Cd-substituted polar orthorhombic HfO2 with Cd on 6.25% of cation sites and 3.12% of the O sites vacant to compensate it, zero stress, one Hf30Cd2O62 special quasirandom structure (SQS) by r2SCAN meta-GGA (remark: not checked against measurements) -> average high-frequency dielectric constant ε∞ 4.66
underdense amorphous InGaZnO4 of density 5.53 g/cm³, O atom (bonded to 2 In, 1 Ga and 1 Zn; 3.04 Å from the defect) at an O vacancy (charge +2; the missing O was bonded to 2 In, 1 Ga and 1 Zn; nearest metals Ga at 2.0 Å, Zn at 2.0 Å, In at 2.2 Å, In at 2.7 Å and In at 2.8 Å) by r2SCAN meta-GGA (remark: such values missed their lab check; a learned potential made the glass) -> ¹⁷O quadrupolar coupling constant C_Q -2.68 MHz, ηQ 0.79
O vacancy with added N near the interface of SiO2 on Si3N4, in the amorphous Si3N4, 0.2 Å away from interface 1 by HISS (remark: one site in one model; the same calculation in HSE06 missed its lab check) -> 0/-1 trap level above the valence band edge of amorphous Si3N4 1.86 eV
a-In-Ga-O (cation ratio In:Ga = 1:1), In atom (bonded to 5 O; to 4 O without the defect; 3.31 Å from the defect) at an O vacancy (charge +2; the missing O was bonded to 3 In and 1 Ga; nearest metals Ga at 2.0 Å, In at 2.3 Å, In at 2.5 Å, In at 2.7 Å and In at 3.3 Å) by r2SCAN meta-GGA (remark: not checked against measurements; a learned potential made the glass; without the cell's charged background, about 0.2 eV higher per unit of positive charge; with the core hole its sign may differ) -> initial-state contribution to the In 1s binding energy shift from the average over In atoms in the defect-free film 0.29 eV, initial-state In 1s core-level binding energy shift relative to the same atom in the defect-free structure 0.07 eV
the reaction cyclo[C(C(CH2)(CH3))CHCHC(CH3)CHCH]* → cyclo[C(C(CH2)2)CHCHC(CH3)CHCH]* + H* on Ru(10-15) by harmonic transition-state theory on r²SCAN+rVV10//rev-vdW-DF2 (remark: the same calculation in rev-vdW-DF2 missed its lab check on barriers) -> log10 of the forward rate constant in s⁻¹ at 200 °C 10.6, log10 of the forward rate constant in s⁻¹ at 300 °C 10.9, log10 of the forward rate constant in s⁻¹ at 400 °C 11.2, log10(k_rev/s⁻¹) at 300 °C, per site at unit coverages 5.3, log10 of the reactive uptake coefficient per gas-surface collision at T = 300 °C 0.0
Ir (Fm-3m), neutral vacancy by RPBE on rescaled r²SCAN geometries (remark: not checked against measurements) -> formation energy 1.5 eV
shorted MIM structure with TiC(001) plates and a (001)-oriented P4mm KNbO3 insulator, 16 cation planes thick, ending in NbO2 below and KO above, rock-salt TiC strained to fit the film, abrupt single-domain model, at the top electrode by r²SCAN+rVV10 (remark: this method missed its lab check; the electrode is strained by up to 8.1%; sensitive to the k-mesh; carriers spilled into the film in r2SCAN+rVV10, so barriers and fields reflect a pinned band edge, not the interface; includes any change in the interface's bonding) -> ferroelectric modulation of the electron barrier height (polarisation away from minus towards the electrode) 0.71 eV, thick-film-scaled change in the interfacial barrier EC − EF on ferroelectric switching (P away from minus toward the electrode) 1.30 eV, effective interfacial screening length 0.152 Å
AlCl2F adspecies on the Al termination of Al3Ti(110) by rev-vdW-DF2 (remark: this method missed its lab check) -> surface binding energy of the adsorbate, Eb (negative if bound) -2.13 eV, ΔEf [Al(s), HCl(g), HF(g), H2(g) reference] -5.38 eV
Si–H bond scission in Si(OH)3-H by F⁻(aq), 3 added explicit waters, c(etchant) = 1 mol/L, along the associative path by B3LYP-D4/C-PCM (remark: this method missed its lab check) -> Gibbs free energy increase at 25 °C between the two points that define the ωB97M-V barrier 91.9 kJ mol⁻¹
Al1 Ru1 (Pm-3m), Pt at the Al position by r2SCAN meta-GGA -> ΔV_rel, 216-site supercell 3.5 Å^3, shortest defect–Ru distance 2.61 Å, Bader net charge of the platinum atom forming the defect -0.66 e
amorphous HfO2 with 6.7×10¹⁴ OH/cm², reaction O-H* + Hf(OtBu)4 → O-Hf(OtBu)3* + tBuOH (Hf(OtBu)4 = tetrakis(tert-butoxo)hafnium) at a full inhibitor layer of acetylacetone (enol) (bound by Hacac + OH* → C5H7O2* + H2O; 3.3 per nm²), less one molecule per cell,, cell footprint 1.19 nm² by HSE06-D3(BJ)//r²SCAN+rVV10 (remark: not checked against measurements; a surface atom is drawn up, over an unknown barrier; one patch of a glass that a learned potential made) -> energy of the adsorbed products relative to the separated reactants 0.75 eV, ΔEr for non-interacting reactants going to non-interacting products 1.04 eV
decomposition of adsorbed RhCl(CO)2 to adsorbed RhCl(CO) and adsorbed CO on the Rh(111) surface by optB88-vdW//rev-vdW-DF2 (remark: the same calculation in rev-vdW-DF2 missed its lab check) -> activation barrier relative to the adsorbed reactant 0.27 eV, apparent activation energy relative to the gas-phase reactant -3.26 eV